DFT results

Task: estimate the r2SCAN result for the (110) Rh3LaP surface (space group No. 107).
Answer: E_surf 1.49 J/m2

Q: What does r2SCAN give for the (20-1) surface of Sc2RuSi2 (space group C2/m)?
A: The E_surf is 1.30 J/m2.

Q: What does r2SCAN give for the (105) surface of ErNi2Ge2 (space group I4/mmm) (no spin)?
A: The E_surf is 1.37 J/m2.

Q: What does r²SCAN+rVV10 give for the (1-10) surface of AuSe4S2Br2 (space group P-1)?
A: The E_surf is 0.19 J/m2.

Task: estimate the r2SCAN result for the (11-20) AgLuTe2 surface (space group No. 156).
Answer: E_surf 0.44 J/m2

Task: estimate the r2SCAN result for the (20-1) Rh2Th5 surface (space group No. 15).
Answer: E_surf 1.18 J/m2

Task: estimate the r2SCAN result for the (100) ZnMgLi3 surface (space group No. 63).
Answer: E_surf 0.64 J/m2

Q: What does r²SCAN+rVV10 give for the (111) B2 BiTb surface?
A: The E_surf is 0.68 J/m2.

Task: estimate the r²SCAN+rVV10 result for the (100) surface of Ag2HgSiSe2S2 (space group C2).
Answer: E_surf 0.40 J/m2

Task: estimate the r2SCAN result for the (114) Ni12Mn3Ta surface (space group No. 123).
Answer: E_surf 2.26 J/m2

Task: estimate the r²SCAN+rVV10 result for the (10-1) YSb3S6 surface (space group No. 11).
Answer: E_surf 0.30 J/m2

Q: What does r2SCAN give for the (0001) surface of LuInO3 (space group R-3)?
A: The E_surf is 1.36 J/m2.

Q: What does r2SCAN give for the (021) CoFe5 surface (space group No. 65)?
A: The E_surf is 2.76 J/m2.

Task: estimate the r2SCAN result for the (001) PdNiSi2 surface (space group No. 11) (no spin).
Answer: E_surf 1.53 J/m2

Task: estimate the r²SCAN+rVV10 result for the (130) K3SbS4 surface (space group No. 36).
Answer: E_surf 0.35 J/m2

Q: What does r2SCAN give for the (110) ordered YMg0.75Zn0.25 surface (space group No. 123)?
A: The E_surf is 1.02 J/m2.